First-principles data

HSE06 hybrid DFT run on β-Ga2O3 [C2/m], Hg on Ga's site, charge +1, spin 1, on the Ga site with 6 O at a mean 2.00 Å, about Cs symmetry, nucleus: Ga with 6 O at 1.91 to 2.13 Å, 3.19 Å from the atom with the most spin, mean of 2 alike finished: quadrupole coupling eQVzz/h of ⁶⁹Ga = 13.7 MHz, field-gradient asymmetry η = 0.33, net spin on the atom (in its Voronoi cell) = -0.004 electrons, net s spin on the atom (in its PAW sphere) = -0.002 electrons, net p spin on the atom (in its PAW sphere) = -0.003 electrons
PBEsol on HSE06 geometries run on alpha-GaN, manganese-for-gallium substitution adjacent to a magnesium-for-gallium substitution (Mn_Ga–Mg_Ga), charge +1, spin 1, about Cs symmetry, nucleus: Ga with 4 N at 1.92 to 2.04 Å, 3.2 Å from the atom with the most spin, mean of 2 alike finished: quadrupole coupling eQVzz/h of ⁶⁹Ga = 25.2 MHz, net spin on the atom (in its Voronoi cell) = 0.010 electrons